Calculated properties

Task: estimate the DFT-r2SCAN result for Li2Sc3Zr5N9 in P2/m.
Answer: signed distance to the hull of all other phases (positive above) 13 meV atom⁻¹ and total DOS at the Fermi energy 0.18 per eV per atom

Task: estimate the DFT-HSE06 result for scandium tellurate (Sc2TeO6) in P321.
Answer: theoretical smallest valence-to-conduction band separation at the same k-point 5.07 eV and theoretical fundamental gap including spin–orbit effects 4.97 eV

Task: estimate the DFT-r2SCAN result for Bi2ZnSnO8 in C2/c.
Answer: compression modulus 152 GPa

Task: estimate the DFT-r2SCAN result for TiTaW3Cd in P4/nmm.
Answer: theoretical energy band gap 0.0 eV

Q: What does the study of a defect (r2SCAN+rVV10, against HSE06's band edges, with one trapped carrier's self-interaction removed) give for a Na-on-Mg substitution (NaMg) in Mg5Bi2Te2 in I-42d?
A: The E_form (mid-gap Fermi level, growth conditions favoring the defect) is 0.70 eV.

Task: estimate the DFT-r2SCAN result for K4Na2(O2)3 in Pbca.
Answer: EST (hole) 1.06 eV and STH level depth 2.25 eV

Task: estimate the DFT-r2SCAN result for ThMo4Ge2 in Pnnm.
Answer: compression modulus 177 GPa

Task: estimate the r2SCAN+rVV10 result for Zn15PtTe16 in I-42m.
Answer: compression modulus 53 GPa